KGeF₃, slab model of the (100) surface, ≈14-Å-thick layer with the outermost K substituted by Rb, indices in the ordered crystal's lattice basis by hybrid DFT (HSE06) => calculated smallest valence-to-conduction band gap at the same k-point 4.511 eV
Rb₂Cd₂OSe₂ (space group #12) by MS0 => calculated smallest valence-to-conduction band gap at the same k-point 1.841 eV